Mn4CoCu3Zn8 [Fmmm] / PBEsol / ρ: 8.225 g cm⁻³ / mean distance to the closest neighbouring atom: 2.570 Å / cell length a: 7.115 Å / unit-cell parameter b: 10.60 Å / c: 10.63 Å / average bond length from Co to its 12 closest atoms: 2.588 Å
MnCo3Ni3 [P6_3/m] / r2SCAN / ρ: 8.829 g cm⁻³ / mean distance to the closest neighbouring atom: 2.441 Å / cell length a: 6.606 Å / c: 4.060 Å / average bond length from Mn to its 12 closest atoms: 2.510 Å
Mn4FeRh7Si4 [P-43m] / PBEsol / ρ: 9.106 g cm⁻³ / mean distance to the closest neighbouring atom: 2.512 Å / cell length a: 5.868 Å / average bond length from Fe to its 8 closest atoms: 2.484 Å / average bond length from Rh to its 8 closest atoms: 2.550 Å
Ta4VMo [I4/mmm] / r2SCAN / ρ: 14.31 g cm⁻³ / mean distance to the closest neighbouring atom: 2.765 Å / cell length a: 4.555 Å / c: 19.48 Å / average bond length from Mo to its 8 closest atoms: 2.764 Å / average bond length from V to its 8 closest atoms: 2.764 Å